α-cristobalite SiO₂(101) surface with 4.9 single silanol groups per nm², band of the Si-O stretch of OH bonded to Si (mixed with the motion of the slab's own bonds; bend of OH bonded to Si; the higher in wavenumber of 2 such; 6 modes per cell) at the reacting site after the step O-SiMe3* + BCl3 → O-BCl2* + SiMe3Cl (earlier: SiMe3(NMe2) binds at O-H and loses NMe2 as HNMe2), cell covering 1.6 square nanometres | r²SCAN+rVV10 (remark: such values missed their lab check in r2SCAN+rVV10; the product may have lower forms) | harmonic band position averaged over modes with intensities as weights: 969 cm⁻¹ | harmonic wavenumber with deuterium substituted for hydrogen: 940 cm⁻¹